fluorinated wurtzite ZnO(10-10), with 11.9 F per nm², ligand transfer F* + SiBr(CH3)3 → Br* + SiF(CH3)3, which hands Br to a top Zn atom (originally bonded to 4 F and 1 O), 1.34 nm² cell by r2SCAN+rVV10 (remark: the surface is metastable, as it has a lower form) → bromine-zinc distance in the transition-state geometry, for the bond that forms 2.51 angstrom, silicon-fluorine distance in the transition-state geometry, for the bond that forms 2.00 angstrom, interatomic Si-Br distance in the activated complex (bond cleaved by the reaction) 2.67 angstrom, interatomic F-Zn distance in the activated complex (bond cleaved by the reaction) 2.13 angstrom, lower bound on the imaginary frequency of the transition state 113 cm^-1